Computed values

Q: What does LDA give for W2MoN3 (Imm2) (Imm2 order with 42% unlike pairs)?
A: The theoretical band gap is 0.00 eV.

Q: What does HSE06@PBE give for a 2D slab of MoSe2 (-0.5% biaxial strain in its plane)?
A: The theoretical band gap is 1.99 eV.